LaGaSn in P3m1 / r2SCAN / number of 4p electrons per gallium atom in filled states: 2.1 / centroid of the occupied Ga 4p PDOS (EF = 0): -3.08 eV / number of 5s electrons per tin atom in filled states: 1.2 / centroid of the occupied Sn 5s PDOS (EF = 0): -7.95 eV / number of 5p electrons per tin atom in filled states: 2.7 / centroid of the occupied Sn 5p PDOS (EF = 0): -2.87 eV
Na2MnGeCl6 in R3 / HSE06 / calculated electronic band gap: 4.26 eV
L12 Pd3Lu / r2SCAN / real part of the dielectric function at 633 nm: 13 / optical dielectric constant (imaginary part, 633 nm): 11
RbK(OH)2 in I4/m / r2SCAN / mean atomic volume: 14.2 Å^3/atom